First-principles data

* Ti4N3 (R-3m), S substituting for N (site 2 of 2), 1 in 12: rev-vdW-DF2 (remark: doubtful: the average over energy may be far from the value at the Fermi level itself, and can even change the other way) density of states within about 0.4 eV of the Fermi level 0.507 states/eV per atom
* Ba<sub>6</sub>RhPd<sub>2</sub>Au (R3): TM density of states within about 0.4 eV of the Fermi level 0.640 states/eV per atom
* Mo<sub>3</sub>MnGa<sub>2</sub>C<sub>2</sub> (P3m1), neutral Mo vacancy (VMo) (site 1 of 3), supercell size: 32 atoms: BEEF-vdW density of states within about 0.4 eV of the Fermi level 0.489 states/eV per atom, spin polarisation near the Fermi level -15.34 %, net spin moment of the cell 8.717 μB, largest spin moment on one atom 2.362 μB
* ordered Zr<sub>0.375</sub>Ti<sub>0.625</sub>N (F222): LDA density of states within about 0.4 eV of the Fermi level 0.425 states/eV per atom
* Hf<sub>6</sub>VSb<sub>2</sub> (P31m), neutral Hf on the Sb site (Hf<sub>Sb</sub>), supercell size: 27 atoms: HISS density of states within about 0.4 eV of the Fermi level 0.593 states/eV per atom
* Sc<sub>7</sub>Cl<sub>12</sub> (R-3), Sc-site In (InSc) (6-fold site), 1 out of 14: mBEEF density of states within about 0.4 eV of the Fermi level 0.666 states/eV per atom
* TiPdIn (P6<sub>3</sub>/mmc), neutral In on the Ti site (InTi), supercell size: 36 atoms: HISS density of states within about 0.4 eV of the Fermi level 0.466 states/eV per atom
* CaMgIn (Pnma): r2SCAN+SOC density of states within about 0.4 eV of the Fermi level 0.565 states/eV per atom
* TiMnRuAl (F-43m): optPBE-vdW density of states within about 0.4 eV of the Fermi level 0.864 states/eV per atom, spin polarisation near the Fermi level -78.23 %, largest spin moment on one atom 2.122 μB
* NbAuIn (P63/mmc): HSE06 density of states within about 0.4 eV of the Fermi level 0.617 states/eV per atom
* indium monoantimonide (Cmcm): PBEsol density of states within about 0.4 eV of the Fermi level 0.379 states/eV per atom
* TaMoS<sub>4</sub> (P1), neutral S vacancy (VS) (site 4 of 4), supercell size: 36 atoms: rVV10 density of states within about 0.4 eV of the Fermi level 0.427 states/eV per atom
* Ti<sub>6</sub>Al<sub>2</sub>N (Fm-3m), neutral Al vacancy (VAl), supercell size: 36 atoms: TASK density of states within about 0.4 eV of the Fermi level 0.918 states/eV per atom
* TiNb<sub>14</sub>Al (P4/mmm): r2SCAN+SOC density of states within about 0.4 eV of the Fermi level 1.182 states/eV per atom
* Ti2NbSi6 (C222): PBEsol density of states within about 0.4 eV of the Fermi level 0.330 states/eV per atom
* Hf3SnN2 (P63/mmc): r2SCAN+SOC density of states within about 0.4 eV of the Fermi level 0.269 states/eV per atom